Computed values

## Li$_2$Fe$_4$S$_7$ (lithium iron sulfide) [P1]
DFT (PBEsol) results
maximum local magnetic moment: 2.67 μB
μ$_{0M}$: 0.00 T